First-principles data

CaNi2O5 in No. 59, (100) surface, 7.2 Å film
functional: r2SCAN
conduction band minimum below the vacuum level: 4.93 eV

Rb2MgCl2Br2 in I4/mmm, (001) surface, 8.4 Å film
functional: optPBE-vdW
conduction band minimum below the vacuum level: 2.06 eV

NaLuSe2 in No. 166, (11-20) surface, 8.0 Å film
functional: PBEsol
conduction band minimum below the vacuum level: 2.87 eV

LiTl2TiCl6 in No. 164, (10-10) surface, 5.9 Å film
functional: HSE06
conduction band minimum below the vacuum level: 3.13 eV

CdZn2Se3 in No. 156, (11-20) surface, 4.1 Å film
functional: r2SCAN
conduction band minimum below the vacuum level: 3.44 eV

Na2PtI6 in No. 148, isolated sheet, 1 layer
functional: rev-vdW-DF2
conduction band minimum below the vacuum level: 5.03 eV

Cu2GaAsSe4 in No. 121, (100) surface, 5.7 Å film
functional: HSE06
conduction band minimum below the vacuum level: 5.84 eV

CsBH4 in No. 216, (001) surface, 7.2 Å film
functional: HLE17
conduction band minimum below the vacuum level: 1.05 eV

clinopyroxene CaZnGe2O6 in C2/c, (001) surface, 5.2 Å film
functional: EV93
conduction band minimum below the vacuum level: 3.34 eV

orthorhombic LuGaO3, (100) surface, 11.0 Å film
functional: HSE06
conduction band minimum below the vacuum level: 3.07 eV

MgPb2SSe2 in No. 44, (010) surface, 11.8 Å film
functional: PBEsol
conduction band minimum below the vacuum level: 3.37 eV

ordered In0.5Ga0.5Se in No. 12, isolated sheet, 2 layers
functional: r2SCAN+D3(BJ)
conduction band minimum below the vacuum level: 4.14 eV

K2Mg2Si2O7 in No. 162, (10-10) surface, 8.8 Å film
functional: LDA
conduction band minimum below the vacuum level: 0.43 eV

MnCr2O8, neutral Mn-on-Cr antisite in a sheet, 33-atom cell
functional: HSE06
conduction band minimum below the vacuum level: 7.38 eV

LiCl in No. 216, (110) surface, 7.7 Å film
functional: LDA
conduction band minimum below the vacuum level: 1.97 eV

FrCuO in No. 63, (100) surface, 6.1 Å film
functional: HSE06
conduction band minimum below the vacuum level: 1.04 eV

BaMgAsF, (100) slab, about 11 Å thick (on the ordered crystal's own axes), with Sb for the outermost As
functional: r2SCAN
conduction band minimum below the vacuum level: 2.56 eV

Ga2AlPAs2 in No. 44, (010) surface, 4.0 Å film
functional: r2SCAN
conduction band minimum below the vacuum level: 3.60 eV

ordered Cd0.5Zn0.5O in No. 33, (100) surface, 11.8 Å film
functional: vdW-DF-cx
conduction band minimum below the vacuum level: 4.94 eV

SrSnO3 in No. 167, (11-20) surface, 11.5 Å film
functional: HSE06
conduction band minimum below the vacuum level: 4.22 eV

ordered ZrSe1.5Te0.5 in No. 9, isolated sheet, 1 layer
functional: HSE06+D3
conduction band minimum below the vacuum level: 4.89 eV

ordered MgSe0.5Te0.5 in No. 166, (10-10) surface, 10.4 Å film
functional: MS0
conduction band minimum below the vacuum level: 3.64 eV

LaHS2 in No. 11, (100) surface, 15.6 Å film
functional: BLYP
conduction band minimum below the vacuum level: 2.77 eV

ordered Rb0.5Li0.5Cl in No. 63, (100) surface, 8.2 Å film
functional: LDA
conduction band minimum below the vacuum level: 2.25 eV